* CaCuGe2 (Cmcm), (131) surface: DFT-r2SCAN surface energy per unit area 0.8 J m⁻²
* SnO/WS<sub>2</sub> bilayer: r2SCAN+rVV10 with HSE06 band edges (remark: this method failed a lab check: barrier for holes) valence band offset E<sub>v</sub>(WS<sub>2</sub>) − E<sub>v</sub>(SnO) 0.324 eV
* cubic PdCu<sub>3</sub>(111)/rhombohedral InSe(0001) interface: r2SCAN+rVV10 minimum distance across the interface d<sub>min</sub> 2.44 angstrom, dipole-induced potential shift at the interface 0.362 eV
* paraelectric lead bismuth niobate (1 0 3) surface: DFT-r2SCAN (remark: perhaps lowered by a distortion) surface energy per unit area 0.8 J m⁻²
* fcc Ag(111)/rhombohedral MgPSe<sub>3</sub>(0001): r2SCAN+rVV10 with HSE06 band edges (remark: this method failed a lab check: a barrier's change between two metals on one substrate) Schottky barrier to the conduction band 0.419 eV, Schottky barrier to the valence band 2.58 eV
* InSe on WS2: r2SCAN+rVV10 with HSE06 band edges conduction band offset E<sub>c</sub>(InSe) − E<sub>c</sub>(WS<sub>2</sub>) -0.235 eV
* Li<sub>2</sub>O(111)–Au(111) interface: r2SCAN+rVV10 film–substrate separation 2.51 angstrom
* Amm2 BaTiO3(010) on Pnma LaRhO3(001): r2SCAN+rVV10 with HSE06 band edges valence band offset E<sub>v</sub>(BaTiO<sub>3</sub>) − E<sub>v</sub>(LaRhO<sub>3</sub>) -1.62 eV, conduction band offset E<sub>c</sub>(BaTiO<sub>3</sub>) − E<sub>c</sub>(LaRhO<sub>3</sub>) -0.250 eV
* tetragonal SnO(001)/tetragonal SrMoO<sub>4</sub>(001) junction: r2SCAN+rVV10 with HSE06 band edges valence band offset E<sub>v</sub>(SnO) − E<sub>v</sub>(SrMoO<sub>4</sub>) 3.77 eV, conduction band offset E<sub>c</sub>(SnO) − E<sub>c</sub>(SrMoO<sub>4</sub>) -1.17 eV
* half-Heusler LiZnN(110)/cubic BAs(110) junction: r2SCAN+rVV10 with HSE06 band edges valence band offset E<sub>v</sub>(LiZnN) − E<sub>v</sub>(BAs) -1.92 eV, conduction band offset E<sub>c</sub>(LiZnN) − E<sub>c</sub>(BAs) -1.77 eV
* CuPd(110) on SrF2(111) (fluorite structure): r2SCAN+rVV10 film–substrate separation 2.31 angstrom
* tetragonal MoSi<sub>2</sub>(001)/rhombohedral SrZrN<sub>2</sub>(10-14) interface: r2SCAN+rVV10 minimum distance across the interface d<sub>min</sub> 1.72 angstrom, dipole-induced potential shift at the interface 2.26 eV
* hexagonal Zr(10-11)/tetragonal Ba<sub>2</sub>PbO<sub>4</sub>(001) interface: r2SCAN+rVV10 minimum distance across the interface d<sub>min</sub> 1.92 angstrom, dipole-induced potential shift at the interface 2.07 eV
* cubic CsF(110)/tetragonal CuInSe<sub>2</sub>(110) interface: r2SCAN+rVV10 work of separation 0.612 J m⁻², minimum distance across the interface d<sub>min</sub> 2.11 angstrom, dipole-induced potential shift at the interface -2.28 eV
* Cmcm ScGe2(010) on Im-3m W(110): r2SCAN+rVV10 work of separation 4.63 J m⁻², minimum distance across the interface d<sub>min</sub> 2.64 angstrom, ΔΦ (ScGe<sub>2</sub> relative to W) 0.0813 eV
* tetragonal Bi<sub>2</sub>O<sub>2</sub>Te(103)/cubic AlAs(110) interface: r2SCAN+rVV10 work of separation 1.15 J m⁻², minimum distance across the interface d<sub>min</sub> 1.72 angstrom, dipole-induced potential shift at the interface -0.605 eV
* Fm-3m Ag(111) on P63/mmc Re(0001): r2SCAN+rVV10 work of separation 3.27 J m⁻², minimum distance across the interface d<sub>min</sub> 2.91 angstrom, ΔΦ (Ag relative to Re) -0.355 eV
* orthorhombic SrCO<sub>3</sub>(001)/cubic GaAs(110) interface: r2SCAN+rVV10 work of separation 0.526 J m⁻², minimum distance across the interface d<sub>min</sub> 1.98 angstrom, dipole-induced potential shift at the interface -2.05 eV
* Cmce Ga(001) on R-3m Bi2GeTe4(0001): r2SCAN+rVV10 with HSE06 band edges (remark: this method failed a lab check: a barrier's change between two metals on one substrate) Schottky barrier to the valence band 0.955 eV
* SiO<sub>2</sub>(110) [I-42d]/rhombohedral NaYS<sub>2</sub>(10-14) interface: r2SCAN+rVV10 work of separation 1.35 J m⁻², minimum distance across the interface d<sub>min</sub> 2.07 angstrom, dipole-induced potential shift at the interface 3.89 eV
* tetragonal TiAl(110)/orthorhombic PbZrO<sub>3</sub>(100) interface: r2SCAN+rVV10 minimum distance across the interface d<sub>min</sub> 1.88 angstrom, dipole-induced potential shift at the interface 0.568 eV
* P63/mmc Mg(10-11) on P63/mmc Ti(10-10): r2SCAN+rVV10 work of separation 2.61 J m⁻², minimum distance across the interface d<sub>min</sub> 2.87 angstrom, ΔΦ (Mg relative to Ti) -0.141 eV
* orthorhombic Ba<sub>2</sub>ZnAs<sub>2</sub>(110)/fergusonite GdNbO<sub>4</sub>(22-1) junction, coincidence cell 2: r2SCAN+rVV10 with HSE06 band edges (remark: 4f levels left out) valence band offset E<sub>v</sub>(Ba<sub>2</sub>ZnAs<sub>2</sub>) − E<sub>v</sub>(GdNbO<sub>4</sub>) 4.32 eV, conduction band offset E<sub>c</sub>(Ba<sub>2</sub>ZnAs<sub>2</sub>) − E<sub>c</sub>(GdNbO<sub>4</sub>) 0.251 eV
* fcc Cu(100)/cubic SiGe(110) interface: r2SCAN+rVV10 minimum distance across the interface d<sub>min</sub> 2.28 angstrom, dipole-induced potential shift at the interface -0.363 eV